Calculated properties

| Formula | Symmetry | System | Functional | Result |
|---|---|---|---|---|
| Ta₂O₅ | Cmmm | uniaxial strain ∥ [100]: -1.5% | DFT (PBE) | longest Ta bond length in the first coordination shell 2.245 Å; mean transverse strain ε_trans 0.452 % |
| TaVO₅ | P2₁/m | uniaxial strain ∥ [100]: -1% | DFT (PBEsol) | longest Ta bond length in the first coordination shell 2.226 Å; mean transverse strain ε_trans 0.135 % |
| LaYTa₂O₈ | P2 | +1.6% equibiaxial strain in (001) | DFT (PBE) | longest Ta bond length in the first coordination shell 2.231 Å; (001) out-of-plane strain -1.085 % |
| TaNb5N6 | Pmm2 | +1% uniaxial strain along [100] | DFT (PBE) | longest Ta bond length in the first coordination shell 2.235 Å; mean transverse strain ε_trans -0.246 % |
| TiTaAl6 | Cmmm | -3% biaxial strain in the (001) plane | DFT-LDA | longest Ta bond length in the first coordination shell 2.787 Å; (001) out-of-plane strain 0.853 % |
| ordered Ta₀.₅Nb₀.₅MoNi₆ | Pmm2 | -1.5% equibiaxial strain in (001) | DFT-LDA | longest Ta bond length in the first coordination shell 2.580 Å; (001) out-of-plane strain 1.365 % |
| TaNbN | Cm | -0.8% uniaxial strain along [100] | r2SCAN meta-GGA | longest Ta bond length in the first coordination shell 2.161 Å; mean transverse strain ε_trans 0.236 % |